DFT results

the aqueous cleavage of the B-O bond of [B(OH)3-OSiH3]⁻ (a cluster model of borosilicate glass) by F⁻, 3 further explicit waters, etchant at 1 mol/L, dissociative path; B3LYP-D4/C-PCM (remark: this method missed its lab check; continuum solvation is poor at so high a charge); Gibbs energy rise at 25 °C (between the two points that set ωB97M-V's barrier): 57.8 kJ/mol